DFT results

With transition-state theory on optB88-vdW//r2SCAN+rVV10, we obtain for MoOF4 adsorbed on a full inhibitor layer of bis(dimethylamino)dimethylsilane (bound by SiMe2(NMe2)2 → SiC4H12N* + C2H6N*; 1.3 per nm²), less one molecule per cell, on bare W(110) (1.48 nm² cell) (remark: not checked against measurements; with estimated vibrations) an Arrhenius parameter E<sub>a</sub> of molecular desorption at 400 °C of 4.02 eV, a log10(k<sub>des</sub>/s⁻¹) for molecular desorption at 250 °C of -20.3, a log10(k<sub>des</sub>/s⁻¹) for molecular desorption at 400 °C of -11.6 and a log10(k<sub>des</sub>/s⁻¹) for molecular desorption at 550 °C of -6.1.
With transition-state theory on ωB97M-V//r2SCAN+rVV10, we obtain for (tert-butyl)(dimethylamino)dimethylsilane adsorbed on methylated amorphous SiO<sub>2</sub> with 2.8 Si-CH<sub>3</sub>/nm² and 1.4 OH/nm² (model of SiOCH) (1.45 nm² surface unit cell) (remark: not checked against measurements; one patch of a glass that a learned potential made; the slab may have a lower form) an Arrhenius parameter E<sub>a</sub> of molecular desorption at 250 °C of 0.75 eV, a log10(k<sub>des</sub>/s⁻¹) for molecular desorption at 150 °C of 10.2, a log10(k<sub>des</sub>/s⁻¹) for molecular desorption at 250 °C of 11.9 and a log10(k<sub>des</sub>/s⁻¹) for molecular desorption at 350 °C of 13.0.
With transition-state theory on r2SCAN+rVV10, we obtain for HfCl4 adsorbed on a full inhibitor layer of hexafluoroacetylacetone (enol) (bound by Hhfac + NH2* → C5HO2F6* + NH3; 1.7 per nm²), less one molecule per cell, on amorphous Si3N4 with 4.3 NH2 and 4.3 NH per nm² (1.16 nm² cell) (remark: not checked against measurements; one patch of a glass that a learned potential made; the slab has a lower form; with estimated vibrations) an Arrhenius parameter E<sub>a</sub> of molecular desorption at 250 °C of 1.81 eV, a log10(A<sub>des</sub> / s⁻¹) for molecular desorption at 250 °C of 17.5, a log10(k<sub>des</sub>/s⁻¹) for molecular desorption at 150 °C of -4.1, a log10(k<sub>des</sub>/s⁻¹) for molecular desorption at 250 °C of 0.0 and a log10(k<sub>des</sub>/s⁻¹) for molecular desorption at 350 °C of 2.8.
With transition-state theory on r2SCAN+rVV10, we obtain for tetrakis(dimethylamido)hafnium adsorbed on a full inhibitor layer of ethanol (bound by EtOH + OH* → C2H5O* + H2O; 5.9 per nm²), less one molecule per cell, on amorphous HfO2 with 6.7 OH per nm² (1.19 nm² cell) (remark: not checked against measurements; one patch of a glass that a learned potential made; with estimated vibrations) an Arrhenius parameter E<sub>a</sub> of molecular desorption at 250 °C of 0.73 eV, a log10(A<sub>des</sub> / s⁻¹) for molecular desorption at 250 °C of 19.1, a log10(k<sub>des</sub>/s⁻¹) for molecular desorption at 150 °C of 10.4 and a log10(k<sub>des</sub>/s⁻¹) for molecular desorption at 250 °C of 12.1.